Calculated properties

At the r2SCAN on PBEsol geometries level, amorphous VSi<sub>2</sub> (a-VSi<sub>2</sub>) (quenched from the melt, started from a ferromagnetic spin configuration) (remark: not fully relaxed; this functional tends to overestimate metals' moments; a learned potential made the glass) shows a D(E<sub>F</sub>) of 0.50 states/(eV atom) and an energy above the P6222 crystal of 0.380 eV/atom.

At the PBEsol level, ZB GaN containing 6.25% magnesium and 2.08% molybdenum (cation basis) (cell and ions relaxed to zero stress, single Ga<sub>44</sub>Mg<sub>3</sub>MoN<sub>48</sub> SQS cell) (remark: not checked against measurements) shows an energy relative to the wurtzite phase of 6.2 meV per formula unit.

At the DD-RSH-CAM level, a palladium dopant on a gallium site in CuAu-I AlAs<sub>2</sub>Ga (ordered alloy) shows a d<sub>min</sub>(Pd–As), q = -2 of 2.44 Å and a magnitude of the Pd displacement from its lattice site for defect charge -2 of 0.04 Å.

According to HSE06 on r2SCAN geometries, an O atom (bonded to 1 In and 2 Zn at 1.92 to 2.13 Å) in amorphous mixed oxide of indium, gallium and zinc in the atomic proportions 2:1:3 (melt-quench model no. 6, without defects) (remark: such values missed their lab check; a learned potential made the glass) has a C_Q(¹⁷O) of -1.55 MHz.

At the rev-vdW-DF2 level, an ordered monolayer of the carboxylic acid C9H18O2 (R-COOH → RCOO* + H*, R = octyl, H* on a surface anion) on clean wz-ZnO(10-10) surface (molecules packed at 4.47 per nm², 3 to a cell) (remark: this kind of calculation missed its lab check; such tilts were far too large) shows an average tilt of the tails away from the perpendicular to the surface of 36.3 degrees.

At the r2SCAN ΔSCF on r2SCAN+rVV10 geometries level, a Cl atom (bonded to Cl, and to N and Hf of the surface) of intact adsorbed Cl2 on aminated monoclinic HfO<sub>2</sub>(001) (bridging NH<sub>2</sub>: 3.8 nm⁻², bridging OH: 3.8 nm⁻²) (surface coverage 0.95 nm⁻²) (remark: its lab check passed, but had no case like this; the surface is metastable, as it has a lower form; at best metastable, as a reacted form is lower; a bond of the surface opens; less sure, as electrons probably drifted into a level that the hole pulls down) shows a Cl 2p3/2 core-level binding energy (CLBE, from the surface's pre-adsorption vacuum level, aligned to one measured peak) of 204.32 eV.

According to G0W0@ωB97X-D3(BJ)//ωB97X-D3(BJ), gaseous SiMe2(NH2) (name: amidodimethylsilicon) (remark: not checked against measurements) has a binding energy of occupied level 13, counted from the highest, with levels of like energy grouped of 22.7 eV and a binding energy of occupied level 14, counted from the highest, with levels of like energy grouped of 26.7 eV.

At the HSE06 level, a pair made of a zirconium dopant on an aluminum site and a chlorine dopant on an oxygen site in alpha-aluminium oxide (charge 0, spin 1, about C1 symmetry, nucleus: Al with 6 O at 1.85 to 2.01 Å, 3.47 Å from the atom with the most spin) (remark: the ground state is unsure) shows a quadrupole coupling constant C<sub>Q</sub>(²⁷Al) of -6.24 MHz, a quadrupolar asymmetry parameter η<sub>Q</sub> of 0.30, a Voronoi spin population of the atom of 0.005 electrons, a N<sub>s</sub>↑ − N<sub>s</sub>↓ in the atom's PAW sphere of 0.002 electrons, a p-orbital spin population in the atom's PAW sphere of 0.002 electrons and an atomic d spin population ρ<sub>d</sub> (PAW sphere) of 0.001 electrons.